Computed values

crystal & space group & functional & energy of mixing from Si5CGe4 and Sn5CGe4 in the I-4 structure [meV/atom] \\
\hline
monoclinic Sn3Si2CGe4 & C2, no. 5 & GFN1-xTB (tight binding) & -88.07 \\